According to r2SCAN+rVV10//rev-vdW-DF2, the (02-21) surface of Ni2Al3 (P-3m1) (outer planes as cut: Al2/Al/Ni/Ni at depths of 0.0/0.1/0.8/0.9 Å, axes: 4.0 × 4.0 × 4.9 Å) (remark: not checked against measurements) has a work function of 4.45 eV.

At the RPBE level, one layer of pseudomorphic Re on Ru(0001) (remark: the added element's arrangement is assumed) shows a work function of 5.15 eV.

In the lab, VSi2 (P6222) shows a work function of 3.2 eV (298 K). At the RPBE//rev-vdW-DF2 level, the (10-10) surface of VSi2 (P6222) (outer planes as cut: Si/Si2/V/Si2 at depths of 0.0/0.6/1.3/1.9 Å) (remark: not checked against measurements) shows a work function of 4.46 eV.

According to RPBE, Ag(111) under 1.5% of biaxial compression has a work function of 4.27 eV.

At the LDA on rescaled PBEsol geometries level, the (221) surface of CoSi₂ (cobalt disilicide) (fluorite structure, unreconstructed, vicinal to (111), terraces terminated by a complete Si-Co-Si trilayer, second most stable edge termination in PBEsol at mid-range chemical potentials, lowest-coordinated atom 4-fold Si, Si excess of 1 per period relative to bulk plus terraces) (remark: not checked against measurements) shows a work function of 5.30 eV.

According to RPBE//rev-vdW-DF2, the (110) surface of Mo₃Si (trimolybdenum silicide) (Pm-3n) (outer planes as cut: Mo2/Si2/Mo2/Mo2 at depths of 0.0/0.9/1.7/2.6 Å) (remark: not checked against measurements) has a work function of 3.75 eV.

According to r2SCAN+rVV10//rev-vdW-DF2, the (001) surface of RhSi (Pnma) (outer planes as cut: Rh/Rh/Si/Si at depths of 0.0/0.6/1.5/2.3 Å, axes: 5.6 × 3.1 × 6.4 Å) (remark: not checked against measurements) has a work function of 4.35 eV.

Measurements on Ta (A2, Im-3m) find a work function of 4.1 eV. According to LDA on rescaled PBEsol geometries, the (310) surface of Ta (elemental tantalum) (Im-3m) (miscut from (110), without reconstruction) (remark: not checked against measurements) has a work function of 4.11 eV.

According to rev-vdW-DF2, the (211) surface of CuAl₂ (copper dialuminide) (I4/mcm) (outer planes as cut: Cu/Al/Al/Al at depths of 0.0/0.2/0.5/0.7 Å, axes: 6.0 × 6.0 × 4.9 Å) (remark: not checked against measurements) has a work function of 4.33 eV.

At the r2SCAN+rVV10 on rescaled PBEsol geometries level, the (2 -1 1) facet of RuAl (ruthenium monoaluminide) (Pm-3m) (unreconstructed, vicinal to Al-ended (100), third lowest-energy edge termination in PBEsol at midway chemical potentials, whose least coordinated atom is Ru with 8 neighbours, with 1 fewer Al atom per period than the crystal and its terraces would have) (remark: not checked against measurements; run without spin, though a magnetic state lies lower) shows a work function of 4.66 eV.

When Be (hcp, P63/mmc) is measured, the work function is 4.98 eV. According to DFT-r2SCAN, the (11-20) surface of Be (P63/mmc) (15.8 Å slab, with a stepped cut in a cell of 3.57 × 7.84 Å) has a work function of 4.18 eV.

According to LDA on rescaled PBEsol geometries, the (132) surface of Al3Sc (L12 structure, unreconstructed, vicinal to (111), lowest-energy edge termination in PBEsol at midway chemical potentials, whose least coordinated atom is Sc with 6 neighbours, with 0.33 more Sc atoms per period than the crystal and its terraces would have) (remark: not checked against measurements) has a work function of 3.70 eV.

According to RPBE, Cu(100) with a top layer of composition Cu0.75Mg0.25 (remark: the added element's arrangement is assumed) has a work function of 3.83 eV.

According to DFT-r2SCAN, the (111) surface of TiN (titanium(III) nitride) (Fm-3m) (17.1 Å slab model cleaved between layers separated by 1.22 Å to expose nitrogen and titanium on opposite faces, atomic positions optimized in the 1×1 cell) (remark: r2SCAN probably overstates the clean faces' magnetism) has a work function (on the side cut with N outermost) of 6.91 eV and a work function (on the side cut with Ti outermost) of 4.51 eV.

According to r2SCAN+rVV10, Co(0001) with a top layer of composition Co0.75W0.25 (remark: the added element's arrangement is assumed) has a work function of 5.23 eV.

Experiment gives Pt2Si (I4/mmm) a work function of 5.6 eV (approximate mid-value of reported values). At the optB88-vdW//rev-vdW-DF2 level, the (301) surface of Pt2Si (I4/mmm) (outer planes as cut: Pt/Pt/Si/Pt at depths of 0.0/0.6/1.0/1.3 Å, axes: 4.0 × 4.0 × 6.0 Å) (remark: not checked against measurements) shows a work function of 5.10 eV.